With ωB97M-V/SMD//B3LYP-D4, we obtain for acid hydrolysis of the Si–N bond in the SiBN cluster model Si(NH2)3-NHBH2 by aqueous H3O⁺ (3 additional explicit H₂O, etchant at 1 mol L⁻¹, associative reaction path) (remark: this method missed its lab check) an electronic energy change from the isolated reactants to intermediate 3 (adduct) of -198.8 kJ/mol, an electronic energy of the fourth transition state relative to the separated reactants (Si-N breaks and 3 H transfers) of -65.9 kJ/mol and an E_elec(PC) rel. to isolated reactants of -206.5 kJ/mol. Calculations on F⁻-induced Ge–O bond scission in the GeO2 model cluster GeCl(OH)2-OGeH3 in water (3 additional explicit H₂O, etchant at 1 mol L⁻¹, associative reaction path) with ωB97M-V/SMD//B3LYP-D4 (remark: this method missed its lab check) yield an electronic energy change from the isolated reactants to intermediate 3 (adduct) of -64.1 kJ/mol, an electronic energy of the fourth transition state (Ge–O bond breaking) with respect to the isolated reactants of -52.3 kJ/mol and an E_elec(PC) rel. to isolated reactants of -86.9 kJ/mol. Calculations on the aqueous cleavage of the Si-N bond of Si(NH2)2F-NH2 (a cluster model of silicon nitride) by H3PO4 (3 further explicit waters, etchant at 1 mol/L, associative path) with ωB97M-V/SMD//B3LYP-D4 (remark: this method missed its lab check) yield an electronic energy change from the isolated reactants to intermediate 3 (adduct) of -148.1 kJ/mol, an electronic energy of the fourth saddle point (hydrogen transfer) measured from the separated-reactant limit of -143.6 kJ/mol, a ΔE(INT4, adduct) vs. separated reactants of -176.6 kJ/mol, an electronic energy of the fifth transition state relative to the separated reactants (3 H transfers) of -161.2 kJ/mol, a relative electronic energy of adduct IM5 (separated reactants as zero) of -221.2 kJ/mol and an electronic energy of the sixth transition state relative to the separated reactants (Si-N breaks) of -163.1 kJ/mol. Calculations on the aqueous cleavage of the Si-O bond of Si(OPO(OH)2)(OSiH3)2-OSiH3 (a cluster model of SiO2) by water (microsolvated by 3 additional waters, in pure water, associative channel) with ωB97M-V/SMD//B3LYP-D4 (remark: this method missed its lab check) yield an electronic energy change from the isolated reactants to intermediate 3 (adduct) of -28.3 kJ/mol, an electronic energy of the fourth transition state (Si–O bond breaking) with respect to the isolated reactants of -21.4 kJ/mol and an E_elec(PC) rel. to isolated reactants of -60.8 kJ/mol. Calculations on H2PO4⁻-assisted hydrolysis of the Si–O bond in Si(OSiH3)F2-OSiH3 (SiO2 cluster model) in aqueous solution (3 additional explicit H₂O, etchant at 1 mol L⁻¹, associative reaction path) with ωB97M-V/SMD//B3LYP-D4 (remark: this method missed its lab check) yield an electronic energy change from the isolated reactants to intermediate 3 (adduct) of -29.3 kJ/mol, an electronic energy of the fourth transition state (Si–O bond breaking) with respect to the isolated reactants of -24.4 kJ/mol and an E_elec(PC) rel. to isolated reactants of -34.2 kJ/mol. With ωB97M-V/SMD//B3LYP-D4, we obtain for the aqueous cleavage of the Si-N bond of Si(OSiH3)2(NH2)-NHSiH3 (a cluster model of silicon oxynitride) by water (helped by H3PO4) (3 further explicit waters, etchant at 1 mol/L, associative path) (remark: this method missed its lab check) an electronic energy change from the isolated reactants to intermediate 3 (adduct) of -116.9 kJ/mol, an electronic energy of the fourth transition state relative to the separated reactants (2 H transfers) of -101.3 kJ/mol, a ΔE(INT4, adduct) vs. separated reactants of -121.4 kJ/mol, an electronic energy of TS5 (Si–O bond cleavage) relative to the separated reactants of -86.3 kJ/mol, a relative electronic energy of adduct IM5 (separated reactants as zero) of -106.2 kJ/mol and an electronic energy of the sixth transition state relative to the separated reactants (Si-N breaks) of -72.1 kJ/mol. Calculations on F⁻-induced Ge–O bond scission in the GeO2 model cluster Ge(OH)2F-OGe(OH)3 in water (3 additional explicit H₂O, etchant at 1 mol L⁻¹, associative reaction path) with ωB97M-V/SMD//B3LYP-D4 (remark: this method missed its lab check) yield an electronic energy change from the isolated reactants to intermediate 3 (adduct) of -89.9 kJ/mol, an electronic energy of the fourth transition state (Ge–O bond breaking) with respect to the isolated reactants of -90.0 kJ/mol and an E_elec(PC) rel. to isolated reactants of -117.5 kJ/mol. Calculations on the Si-N bond-breaking reaction in wet etching of silicon nitride by aqueous HF plus H3O⁺ (cluster model Si(NH2)(OH)2-NH2) (microsolvated by 3 additional H2O, c(preassociated etchant) = 1 mol/L, associative path) with ωB97M-V/SMD//B3LYP-D4 (remark: this method missed its lab check) yield an electronic energy change from the isolated reactants to intermediate 3 (adduct) of -189.0 kJ/mol, an electronic energy of the fourth transition state (Si–O bond breaking) with respect to the isolated reactants of -169.3 kJ/mol, a ΔE(INT4, adduct) vs. separated reactants of -204.5 kJ/mol, an electronic energy of the fifth transition state relative to the separated reactants (Si-N breaks and H transfer) of -138.0 kJ/mol and an E_elec(PC) rel. to isolated reactants of -239.3 kJ/mol.